Simulation summary

Hf2TaSe3Te3 [P3m1], neutral Te interstitial, 36-atom cell by r²SCAN+D3(BJ) → maximum host-atom displacement 1.288 Å